Simulation summary

Calculations on GeSiO4 (Cmmm) (-1% biaxial strain in the (001) plane) with PET-OMat-S (machine-learned potential) yield a ΔE vs. the undeformed cell of 2.174 meV per atom and an avg. in-plane stress (+ = tension) of -4.043 GPa. With DFT-PBEsol, we obtain for Cu2ZnTiS4 (I-4) a formation energy per atom of -0.77 eV per atom. With DFT-PBEsol, we obtain for rutile magnesium fluoride a lowest Γ-point phonon frequency excluding acoustic modes (imaginary reported as negative) of 83.40 cm^-1, a mean electronic dielectric constant ε_∞ of 1.999, a directionally averaged long-wavelength refractive index of 1.414 and a n_e − n_o of 0.011. As measured, it has an electronic permittivity of 1.91 (rutile), a refractive index of 1.38 (approximate) and a size of the birefringence of 0.012 (single crystal, at 589.3 nm). With DFT-r2SCAN, we obtain for cubic hafnia (remark: doubtful: it includes the strain energy of another functional's geometry) a formation energy per atom of -3.73 eV per atom. Experimentally, HfO2 (monoclinic, P21/c) has a formation enthalpy of -1144.7 kJ/mol, or -3.9547 eV/atom (298 K). Calculations on rhombohedral BFO (BiFeO₃) (R3c) (FM state) with DFT-PBEsol yield a formation energy per atom of -1.23 eV per atom. With r²SCAN+D3(BJ), we obtain for hexagonal Al₂ZnGeO₆ (P6̄m2) a volume per atom of 10.3 Å^3/atom. Calculations on cubic Co₇Nb₄Ge₆ (Im3̄m) with DFT-PBE yield a density of states within about 0.4 eV of the Fermi energy of 0.836 states/eV per atom, a spin polarization P close to the Fermi level of 15.48 % and a maximum site-projected spin moment of 0.610 Bohr magnetons. With DFT-PBE, we obtain for CaCrO4 (I41/amd) (-1.5% biaxial strain in the (001) plane) a relative change in the (001) interplanar spacing of 0.857 %.